[r2SCAN] monoclinic Rb2Ga2As2O (space group No. 12), on the lattice of Rb2In2As2O: photon energy at which the absorption coefficient reaches 10 μm⁻¹ = 1.656 eV, R at 589 nm = 24.84 %, refractive index at 589 nm = 2.841, 589 nm extinction coefficient = 0.605, refractive index at 193 nm = 1.308, 193 nm extinction coefficient = 1.847
[HSE06] orthorhombic lithium aluminum selenide (LiAlSe2) (space group No. 39): photon energy at which the absorption coefficient reaches 10 μm⁻¹ = 4.506 eV, R at 589 nm = 14.84 %, refractive index at 589 nm = 2.253, 589 nm extinction coefficient = 0.000, refractive index at 193 nm = 2.784, 193 nm extinction coefficient = 1.384
[B1WC] tetragonal Al2GeS (space group No. 122), at 6 GPa: photon energy at which the absorption coefficient reaches 10 μm⁻¹ = 2.928 eV, R at 589 nm = 28.60 %, refractive index at 589 nm = 3.299, 589 nm extinction coefficient = 0.003, refractive index at 193 nm = 1.886, 193 nm extinction coefficient = 2.434
[B3LYP] orthorhombic cesium lead iodide (CsPbI3) (space group No. 63), +0.8% biaxial strain in the (001) plane: photon energy at which the absorption coefficient reaches 10 μm⁻¹ = 3.732 eV, R at 589 nm = 14.07 %, refractive index at 589 nm = 2.201, 589 nm extinction coefficient = 0.000, refractive index at 193 nm = 1.069, 193 nm extinction coefficient = 1.000; vs expt.: unstrained CsPbI3 (phase not stated): refractive index = 2.46 (at 435 nm)
[PBEsol] 4H-ZnS, +1% biaxial strain in the (11-20) plane, other dimensions held: photon energy at which the absorption coefficient reaches 10 μm⁻¹ = 3.552 eV, R at 589 nm = 22.92 %, refractive index at 589 nm = 2.835, 589 nm extinction coefficient = 0.070, refractive index at 193 nm = 2.228, 193 nm extinction coefficient = 2.084; vs expt.: unstrained ZnS (phase not stated): refractive index = 2.3 (approximate)
[HSE06] monoclinic ordered Y3Sc0.5In0.5N4 (space group No. 10): photon energy at which the absorption coefficient reaches 10 μm⁻¹ = 2.357 eV, R at 589 nm = 26.19 %, refractive index at 589 nm = 3.085, 589 nm extinction coefficient = 0.179, refractive index at 193 nm = 2.558, 193 nm extinction coefficient = 1.024
[DD-r²SCANH] orthorhombic barium tin oxide (Ba2SnO4) (space group No. 70): photon energy at which the absorption coefficient reaches 10 μm⁻¹ = 6.206 eV, R at 589 nm = 7.495 %, refractive index at 589 nm = 1.754, 589 nm extinction coefficient = 0.000, refractive index at 193 nm = 2.153, 193 nm extinction coefficient = 0.204
[HSE06] epsilon-Bi2O3, -1% uniaxial strain along [100]: photon energy at which the absorption coefficient reaches 10 μm⁻¹ = 4.123 eV, R at 589 nm = 15.97 %, refractive index at 589 nm = 2.331, 589 nm extinction coefficient = 0.000, refractive index at 193 nm = 2.461, 193 nm extinction coefficient = 1.523; vs expt.: unstrained Bi2O3 (P21/c): refractive index = 2.48 (at 580 nm)
[HSE12] GaAlO3 (space group Cmc21): photon energy at which the absorption coefficient reaches 10 μm⁻¹ = 6.391 eV, R at 589 nm = 7.560 %, refractive index at 589 nm = 1.758, 589 nm extinction coefficient = 0.000, refractive index at 193 nm = 2.049, 193 nm extinction coefficient = 0.160
[HSE06] orthorhombic barium copper indium sulfide (BaCu3InS4) (space group No. 40): photon energy at which the absorption coefficient reaches 10 μm⁻¹ = 2.990 eV, R at 589 nm = 22.31 %, refractive index at 589 nm = 2.790, 589 nm extinction coefficient = 0.007, refractive index at 193 nm = 2.552, 193 nm extinction coefficient = 1.443
[PBEsol] Li4CdN2 (space group C2/m), +1.2% biaxial strain in the (0001) plane: photon energy at which the absorption coefficient reaches 10 μm⁻¹ = 1.967 eV, R at 589 nm = 32.28 %, refractive index at 589 nm = 3.477, refractive index at 193 nm = 1.511, 193 nm extinction coefficient = 1.235
[GW (G0W0@PBEsol)] hexagonal lanthanum fluoride (LaF3) (space group No. 194), -1% uniaxial strain along [0001]: photon energy at which the absorption coefficient reaches 10 μm⁻¹ = 11.15 eV, R at 589 nm = 5.106 %, refractive index at 589 nm = 1.584, 589 nm extinction coefficient = 0.000, refractive index at 193 nm = 1.659, 193 nm extinction coefficient = 0.000; vs expt.: unstrained LaF3 (P-3c1): refractive index = 1.6 (single crystal, at 550 nm, birefringent)
[rev-vdW-DF2] monoclinic HgCN2 (space group No. 14), -1.5% biaxial strain in the (001) plane, other dimensions held: photon energy at which the absorption coefficient reaches 10 μm⁻¹ = 2.834 eV, R at 589 nm = 20.30 %, refractive index at 589 nm = 2.640, 589 nm extinction coefficient = 0.023, refractive index at 193 nm = 2.065, 193 nm extinction coefficient = 1.268
[r²SCANh] monoclinic lead tin zinc selenide (Pb2SnZnSe4) (space group No. 6), on the lattice of Pb2SnZnS4: photon energy at which the absorption coefficient reaches 10 μm⁻¹ = 2.402 eV, R at 589 nm = 32.75 %, refractive index at 589 nm = 3.657, 589 nm extinction coefficient = 0.248, refractive index at 193 nm = 1.491, 193 nm extinction coefficient = 2.225
[GW (G0W0@PBE)] Sc6TeO12 (space group R-3), at 4 GPa: photon energy at which the absorption coefficient reaches 10 μm⁻¹ = 6.744 eV, R at 589 nm = 10.88 %, refractive index at 589 nm = 1.984, 589 nm extinction coefficient = 0.000, refractive index at 193 nm = 2.499, 193 nm extinction coefficient = 0.107
[mBEEF] ScIn6GaN8 (space group P3m1): photon energy at which the absorption coefficient reaches 10 μm⁻¹ = 2.418 eV, R at 589 nm = 20.04 %, refractive index at 589 nm = 2.563, 589 nm extinction coefficient = 0.353, refractive index at 193 nm = 1.987, 193 nm extinction coefficient = 1.397